First-principles data

ScH$_2$I in P2$_1$/c was studied in r2SCAN meta-GGA, where its ρ equals 3.77 g/cm³, its decomposition energy (negative if stable) equals 21 meV/atom and its cohesive energy of the solid equals 3.35 eV/atom.
Within r2SCAN meta-GGA, ordered Ta$_{1.5}$Nb$_{0.5}$WRe$_2$ in I4/mmm is found to have a ρ of 18.00 g/cm³, a decomposition energy (negative if stable) of 23 meV/atom, a cohesive energy of the solid of 7.99 eV/atom and a DOS at E$_F$ of 0.34 per eV per atom.
Within r²SCAN+rVV10, Ga$_2$WN$_4$ in I$\bar{4}$ is found to have a ρ of 6.78 g/cm³ and a cohesive energy of the solid of 5.19 eV/atom.
Within r2SCAN meta-GGA, Ta$_{15}$C$_{14}$ in Immm is found to have a ρ of 14.46 g/cm³, a decomposition energy (negative if stable) of 11 meV/atom, a cohesive energy of the solid of 8.48 eV/atom and a DOS at E$_F$ of 0.31 per eV per atom.
Within DFT (PBEsol), ordered Zr$_{0.8}$Ti$_{0.2}$C in R$\bar{3}$m is found to have a ρ of 6.45 g/cm³, a decomposition energy (negative if stable) of 37 meV/atom and a DOS at E$_F$ of 0.15 per eV per atom.
Ca$_8$Mn$_{15}$BeP$_{16}$ in P3m1 was studied in r2SCAN meta-GGA, where its ρ equals 3.55 g/cm³ and its cohesive energy of the solid equals 4.05 eV/atom.
Within r2SCAN meta-GGA, Sc$_{15}$InHfSi$_{15}$O$_{56}$ in C2 is found to have a ρ of 4.61 g/cm³, a decomposition energy (negative if stable) of 100 meV/atom and a cohesive energy of the solid of 6.70 eV/atom.
KGd3O4Br2 in P4/mmm was studied in r²SCAN+rVV10, where its ρ equals 6.10 g/cm³, its decomposition energy (negative if stable) equals 87 meV/atom and its cohesive energy of the solid equals 5.97 eV/atom.
Within r²SCAN+rVV10, C2SF6 in P21/m is found to have a ρ of 2.41 g/cm³, a decomposition energy (negative if stable) of 551 meV/atom and a cohesive energy of the solid of 3.79 eV/atom.
SnICl in Pca2$_1$ was studied in r²SCAN+rVV10, where its ρ equals 4.78 g/cm³, its decomposition energy (negative if stable) equals 24 meV/atom and its cohesive energy of the solid equals 2.94 eV/atom.
Within r²SCAN+rVV10, AgSb$_4$Te$_4$F$_{30}$ in I$\bar{4}$ is found to have a ρ of 4.05 g/cm³, a decomposition energy (negative if stable) of 96 meV/atom and a cohesive energy of the solid of 3.54 eV/atom.
Within r2SCAN meta-GGA, Li$_3$As in P6$_3$/mmc is found to have a ρ of 2.49 g/cm³ and a cohesive energy of the solid of 2.72 eV/atom. When it is measured, the density is 2.42 g/cm³ (Na3As type).
Within r2SCAN meta-GGA, Al$_7$O$_9$ in P2$_1$/m is found to have a ρ of 3.30 g/cm³, a decomposition energy (negative if stable) of 77 meV/atom, a cohesive energy of the solid of 6.19 eV/atom and a DOS at E$_F$ of 0.03 per eV per atom.
NaSn2As2 in R-3m was studied in r²SCAN+rVV10, where its ρ equals 5.35 g/cm³, its cohesive energy of the solid equals 3.16 eV/atom and its DOS at E$_F$ equals 0.305 per eV per atom.
alpha-Al$_2$O$_3$ in R$\bar{3}$c was studied in DFT (PBEsol), where its ρ equals 3.95 g/cm³ and its decomposition energy (negative if stable) equals -300 meV/atom. Measurements on Al2O3 (R-3c) find a density of 4 g/cm³ (hexagonal).
Within r²SCAN+rVV10, Tl2TiO5 in C2/c is found to have a ρ of 8.76 g/cm³, a decomposition energy (negative if stable) of 93 meV/atom and a cohesive energy of the solid of 4.70 eV/atom.
ordered Cs$_{0.5}$Li$_{0.5}$Mg$_2$B$_5$F$_{20}$ in P$\bar{1}$ was studied in r2SCAN meta-GGA, where its ρ equals 2.08 g/cm³, its decomposition energy (negative if stable) equals 5 meV/atom and its cohesive energy of the solid equals 5.17 eV/atom.
Within r2SCAN meta-GGA, Co16Si15As in P1 is found to have a ρ of 7.02 g/cm³, a decomposition energy (negative if stable) of 35 meV/atom, a cohesive energy of the solid of 5.07 eV/atom and a DOS at E$_F$ of 0.17 per eV per atom.
CsZr$_4$N$_5$ in R$\bar{3}$m was studied in DFT (PBEsol), where its ρ equals 6.84 g/cm³, its decomposition energy (negative if stable) equals 18 meV/atom and its DOS at E$_F$ equals 0.21 per eV per atom.
K2HfMo3Se6S2 in P-6m2 was studied in r²SCAN+rVV10, where its ρ equals 5.31 g/cm³ and its cohesive energy of the solid equals 4.57 eV/atom.
Al1 B1 Cu1 O4 in Pnma, No. 62 was studied in r²SCAN+U, where its ρ equals 4.50 g/cm³ and its decomposition energy (negative if stable) equals 52 meV/atom.
Within r2SCAN meta-GGA, LaGe$_3$ in R$\bar{3}$m is found to have a ρ of 6.75 g/cm³, a decomposition energy (negative if stable) of 101 meV/atom, a cohesive energy of the solid of 4.36 eV/atom and a DOS at E$_F$ of 0.43 per eV per atom.
Zr$_2$Ni$_6$Rh in C2/m was studied in r2SCAN meta-GGA, where its ρ equals 8.92 g/cm³, its decomposition energy (negative if stable) equals 39 meV/atom, its cohesive energy of the solid equals 5.38 eV/atom and its DOS at E$_F$ equals 0.91 per eV per atom.
AuNb$_7$S$_{16}$ in P2/c was studied in r²SCAN+rVV10, where its ρ equals 4.79 g/cm³, its cohesive energy of the solid equals 5.20 eV/atom and its DOS at E$_F$ equals 0.243 per eV per atom.
Within r²SCAN+rVV10, chalcopyrite AgInSe$_2$ is found to have a ρ of 5.73 g/cm³, a decomposition energy (negative if stable) of -18 meV/atom and a cohesive energy of the solid of 3.30 eV/atom. In the lab, AgInSe2 (I-42d) shows a density of 5.81 g/cm³ (chalcopyrite, X-ray) and a cohesive energy of 3.122 eV per atom (heat of atomization).
Tb$_5$ZrN$_6$ in P6$_3$/mmc was studied in r2SCAN meta-GGA, where its ρ equals 9.34 g/cm³, its decomposition energy (negative if stable) equals 62 meV/atom and its DOS at E$_F$ equals 0.10 per eV per atom.
Within r2SCAN meta-GGA, Ni$_{12}$Ga$_4$C$_3$ in Im$\bar{3}$m is found to have a ρ of 8.38 g/cm³, a cohesive energy of the solid of 4.86 eV/atom and a DOS at E$_F$ of 0.615 per eV per atom.
Within r2SCAN meta-GGA, PaTaC$_2$ in R$\bar{3}$m is found to have a ρ of 13.53 g/cm³, a decomposition energy (negative if stable) of 42 meV/atom, a cohesive energy of the solid of 8.07 eV/atom and a DOS at E$_F$ of 0.41 per eV per atom.
Na$_{16}$Hg$_3$Te$_8$ in R3m was studied in r²SCAN+rVV10, where its ρ equals 3.95 g/cm³, its decomposition energy (negative if stable) equals 24 meV/atom, its cohesive energy of the solid equals 2.45 eV/atom and its DOS at E$_F$ equals 0.02 per eV per atom.
BaHfN$_2$ in P4/nmm was studied in DFT (PBEsol), where its ρ equals 8.15 g/cm³ and its decomposition energy (negative if stable) equals -98 meV/atom.
Hg23 Mg8 Se32 Tc1 in P-42m, No. 111 was studied in r²SCAN+rVV10, where its ρ equals 6.84 g/cm³, its decomposition energy (negative if stable) equals 75 meV/atom, its cohesive energy of the solid equals 2.44 eV/atom and its DOS at E$_F$ equals 0.01 per eV per atom.
elpasolite Cs2NaLaF6 was studied in r2SCAN meta-GGA, where its ρ equals 4.55 g/cm³, its decomposition energy (negative if stable) equals 21 meV/atom and its cohesive energy of the solid equals 4.70 eV/atom.